MS1 gives Y₄N₂STe₂ in C2/m, no. 12 an average electron effective mass of 0.63 m₀. PBEsol gives Rb₂TeBr₄I₂ in I4/m, no. 87 an average electron effective mass of 0.44 m₀. PBEsol gives the indium tantalum niobium oxide In₂TaNbO₈ in C2, no. 5 an average electron effective mass of 1.93 m₀. r2SCAN gives Sr₂Mg₃CdSb₂Bi₂ in Cm, no. 8 (remark: doubtful) an average electron effective mass of 0.23 m₀. rev-vdW-DF2 predicts that Ag2N2C2SO in Pm has an average electron effective mass of 0.76 m₀. PBEsol+D3 predicts that a 2D form of tin(IV) oxide (SnO₂) in P-3m1, no. 164 (3-layer stack) has an average electron effective mass of 0.29 m₀. r²SCAN-L predicts that a sheet of MgSnSi2O6 in R3 (3 layers) (remark: doubtful) has an average electron effective mass of 1.21 m₀. r2SCAN gives Ag₆Te₂Se₆BrCl in R3m, no. 160 an average electron effective mass of 0.24 m₀. HSE06 predicts that the barium strontium sulfide Ba₂SrS₃ in P-3m1, no. 164 has an average electron effective mass of 0.43 m₀. r²SCAN+rVV10 gives intermetallic TiMnPtAl in F-43m, no. 216 an average electron effective mass of 0.95 m₀. r²SCAN+rVV10 predicts that orthorhombic stannous sulfide in Pnma, no. 62 has an average electron effective mass of 0.24 m₀. As measured, SnS (Pnma) has an electron mass of 0.45 m_e (density-of-states, approximate). HISS predicts that a 2D form of mercury(II) selenide (HgSe) in Pnma, no. 62 (3-layer stack) has an average electron effective mass of 0.18 m₀.